{"compound": "amorphous In-Zn oxide (In:Zn = 2:1)", "system": "Zn atom (neighbours O at 1.91, 1.96, 2.04 and 2.06 Å; nearest metal In at 3.02 Å; 2.45 Å from the defect) at interstitial H (charge +1; as a hydroxyl; nearest metals Zn at 2.4 Å, Zn at 2.5 Å, In at 2.6 Å, In at 2.7 Å and In at 2.9 Å)", "method": "HSE06 on r2SCAN geometries", "remark": "such values missed their lab check; a learned potential made the glass; the sign means little, as η is near 1", "QCC C_Q for Zn-67 [MHz]": -16.7, "ηQ": 0.95}
{"compound": "a-InGaZnO4", "system": "O atom (bonded to 1 In, 1 Ga and 1 Zn; to 1 In and 2 Ga without the defect; 1.50 Å from the defect) at interstitial H (charge -1; as a hydroxyl; nearest metals Ga at 2.2 Å, Ga at 2.5 Å, Ga at 2.7 Å, Zn at 2.8 Å and In at 3.0 Å)", "method": "HSE06 on r2SCAN geometries", "remark": "such values missed their lab check; a learned potential made the glass; metals trap two of the electrons, and in HSE06 such forms are almost never as stable as charge +1; includes a lasting rearrangement of the glass", "electric quadrupole coupling constant C_Q of the O-17 nucleus [MHz]": 3.68}
{"compound": "gas-phase dissociation BF3(py)⁻ → BF3⁻ + pyridine", "system": "py: pyridine", "method": "ωB97M-V//ωB97X-D3(BJ)", "remark": "not checked against measurements", "dissociation energy at 0 K [eV]": 2.52}
{"compound": "amorphous Al2O3 with 7.2 OH per nm²", "system": "Mo(CO)6 adsorbed on a full inhibitor layer of benzenethiol (bound by PhSH + OH* → C6H5S* + H2O; 2.7 per nm²), 1.11 nm² cell", "method": "optB88-vdW//r2SCAN+rVV10", "remark": "not checked against measurements; one patch of a glass that a learned potential made; the slab has a lower form", "adsorption energy of the intact molecule, negative when bound [eV]": -1.08}
{"compound": "clean Ru(0001)", "system": "reaction [C5H14NSi]* + Ru(EtCp)(NC4H4) → EtCp* + [C5H14NSi]Ru(NC4H4)* (Ru(EtCp)(NC4H4) = (ethylcyclopentadienyl)(pyrrolyl)ruthenium) at a full inhibitor layer of (dimethylamino)trimethylsilane (bound by SiMe3(NMe2) → SiC5H14N* + ½ H2; 1.9 per nm²), in-plane cell area 1.57 nm², pressure of the gas 10 Pa", "method": "transition-state theory on optB88-vdW//r2SCAN+rVV10", "remark": "not checked against measurements; from a constrained structure, not a true saddle; the final products' energy is unknown; with estimated vibrations", "log10 of the site-normalised net rate (s⁻¹) at 150 °C, parallel reactions not considered": -47.6, "log10 of the site-normalised net rate (s⁻¹) at 250 °C, parallel reactions not considered": -38.6, "log10 of the site-normalised net rate (s⁻¹) at 350 °C, parallel reactions not considered": -32.4}
{"compound": "substrate-free Hf0.5Zr0.5O2 film with a thickness of 6 cation layers, cut parallel to the (001) plane of the polar Pca21 crystal", "system": "polar axis c, Hf and Zr in alternate planes, with 1 × (O replaced by NH) on each face per 26 Å² cell, faces named by its polarization as cut", "method": "one-shot HSE06 on r2SCAN+rVV10 orbitals and geometries", "remark": "not checked against measurements; the film left that phase as it relaxed, and what it became depends on the search", "area-normalized excess energy ΔE/2A (average of both faces, relative to the crystal and free NH3 and H2O at 0 K) [J/m^2]": 1.976, "energy above the monoclinic bulk (space group P21/c), with NH3 and H2O referenced to the free molecules at 0 K [meV per cation]": 610.4}
{"compound": "the reaction Ti(NH2)I3* → Ti(NH)I3* + H* on N/Ti-terminated TiN(100)", "method": "RPBE//rev-vdW-DF2", "energy barrier for the surface reaction from the adsorbed initial state [eV]": 1.36}
{"compound": "alpha-quartz silicon(IV) oxide", "system": "Pb at the Si position, most stable geometry for each charge state", "method": "r2SCAN", "remark": "the supercell may bias an open shell's anisotropy; not checked against measurements", "algebraically smallest eigenvalue of Pij, the elastic dipole tensor, in the -1 charge state with EF at the valence-band edge (positive if the crystal expands) [eV]": 0.9, "middle of the three eigenvalues of the elastic dipole P, charge state q = -1, Fermi level pinned at the VBM, P > 0 for expansion [eV]": 8.2, "largest eigenvalue of the defect force-dipole tensor at charge -1, with the Fermi level at the valence band edge (positive when the defect expands the lattice) [eV]": 11.5}
{"compound": "Al2O3 on (001) silicon", "system": "Si atom (bonded to 1 O at 1.68 Å and 3 Si at 2.37 to 2.46 Å; 1.4 Å from the defect's centre; 0.5 Å into the Si from the interface) at an O vacancy (charge 0; 0.2 Å into the amorphous Al2O3 from the interface) in a stack", "method": "r2SCAN ΔSCF on HSE06 geometries", "remark": "atoms' shifts narrowly missed their lab check; one small model of the interface; includes a wider rearrangement of the stack; the frozen core made Si's shifts 12% too large in test molecules", "defect-induced shift in the Si 2p binding energy of the same atom [eV]": -1.37}
{"compound": "N migration (inward) at IrSi(011) (Si termination)", "system": "axes b < a < c, 1.3 N atoms/nm², from its most stable site on the surface to that up to 2.15 Å deep", "method": "r2SCAN+rVV10 on rescaled rev-vdW-DF2 geometries", "remark": "not checked against measurements; a whole plane shifted sideways, so it may depend on the slab's size", "overall activation energy (no ZPE) [eV]": 2.09}
{"compound": "gas-phase dissociation nBuSH → nPr + CH2SH", "system": "parent molecule: 1-butanethiol", "method": "PBE0-D3(BJ)//ωB97X-D3(BJ)", "remark": "not checked against measurements", "bond dissociation energy D_0 [eV]": 3.37}
{"compound": "bare (100)-oriented silicon surface with asymmetric dimers in a primitive (2×2) pattern", "system": "surface Si atom (bonded to 3 Si, and to C of the adsorbate; 0.4 Å below the adsorbate-free surface's top heavy atom) beside intact adsorbed acetone, 0.85 nm⁻² coverage", "method": "r2SCAN on r2SCAN+rVV10 geometries", "ground-state partial charge on Si from Bader analysis [e]": 0.51, "Bader charge on Si in the core-hole state, including the charge of the hole [e]": -0.90}